First-principles data

1. alpha-ditantalum carbide [P-3m1], isolated Pt solute atom: r²SCAN (remark: it replaces Ta) enthalpy of dissolution per solute atom at saturation 2.59 eV, misfit volume ΔV -1.8 Å³ per solute atom
2. (1 1 0)-oriented TlHgAsS3 surface [Cmce], Tl-terminated, with S and 2 S beneath, from the bulk band edges: HSE VBM depth below vacuum 5.80 eV
3. sulvanite copper niobium sulfide [P-43m], substitutional chlorine on the sulfur site (ClS): r²SCAN with HSE06 band edges zero-phonon line energy E_ZPL for capture of a hole by the defect with charge 0 1.71 eV, E_rel (h⁺ capture at q = 0) 0.24 eV, mean energy of the phonons coupled to hole capture by a centre of charge 0 28 meV, lower bound on the Huang–Rhys factor S for hole capture in charge state 0 8.7, classical barrier height E_b for nonradiative h⁺ capture at q = 0 2.21 eV, photoluminescence peak energy for radiative recombination of a valence-band hole with the defect in charge state 0 1.46 eV
4. cristobalite-like GeSe2 [I-42d], Se vacancy: r²SCAN+rVV10 with HSE06 band edges (2+/0) charge transition level above the VBM 0.17 eV, (2+/0) charge transition level below the CBM 2.20 eV, (0/−) charge transition level above the VBM 1.37 eV, (0/−) charge transition level below the CBM 1.00 eV, (−/2−) charge transition level above the VBM 1.55 eV, (−/2−) charge transition level below the CBM 0.82 eV